DFT results

With rSCAN, we obtain for HfTiVN3 [P3m1, trigonal] a calculated band gap of 0.00 eV. With HSE06, we obtain for rock-salt InN [Fm-3m, cubic] a calculated band gap of 0.97 eV. Experiment gives InN (wurtzite, P63mc) a band gap of 0.69 eV (0 K). Calculations on layered hexagonal AlN (initial structure: P63/mmc) with PBEsol yield a calculated band gap of 3.61 eV. Measurements on AlN (wurtzite, P63mc) find a band gap of 6.28 eV (300 K). Calculations on ordered PdTe0.5Se1.5 [P21, monoclinic] (under biaxial strain of +0.8% in the (010) plane) with PBEsol yield a calculated band gap of 0.00 eV. With HSE06@PBE, we obtain for ordered AlP0.75As0.25 [I-42m, tetragonal] (under biaxial strain of +0.5% in the (001) plane) a calculated band gap of 2.10 eV. With HSE06@PBE, we obtain for ordered Mg0.75Zn0.25Te [Cmmm, orthorhombic] (+3% strain applied along the [001] axis) a calculated band gap of 0.70 eV. With HSE06@PBE, we obtain for CdAs2O6 [P-31m, trigonal] (under biaxial strain of +1.5% in the (0001) plane) a calculated band gap of 3.64 eV. Calculations on ordered AlP0.5As0.5 [P-4m2, tetragonal] with HSE06 yield a calculated band gap of 2.06 eV. Calculations on TlTi5Se8 [C2/m, monoclinic] (at 3 GPa) with GFN1-xTB (tight binding) (remark: doubtful: it relaxed to a cell whose proportions differ from the given one's by over 8%) yield a calculated band gap of 0.00 eV. With HSE06@PBE, we obtain for beta-PbO [Pbcm, orthorhombic] a calculated band gap of 2.98 eV. Experimentally, it has a band gap of 2.8 eV (massicot (β), approximate value). With LAK, we obtain for GeBiGaS4 [I-4m2] (at 1 GPa) a calculated band gap of 0.00 eV. With HSE06@PBE, we obtain for Mo2S3Te [P3m1] (-1.5% biaxial strain in the (0001) plane) a calculated band gap of 1.07 eV. With HSE06@PBE, we obtain for Al5InWO12 [P1, triclinic] (under biaxial strain of +0.5% in the (001) plane) a calculated band gap of 4.74 eV. Calculations on CdCu3O4 [Pm-3m] with revPBE yield a calculated band gap of 0.00 eV. With GW (G₀W₀@PBE), we obtain for LuYO3 [P3m1] (+1% biaxial strain in the (0001) plane) (remark: doubtful: the result may have an error that comes from the set-up or the analysis) a calculated band gap of 4.52 eV. With HSE06, we obtain for a two-dimensional (2D) nanosheet of NiBr2 a calculated band gap of 3.35 eV.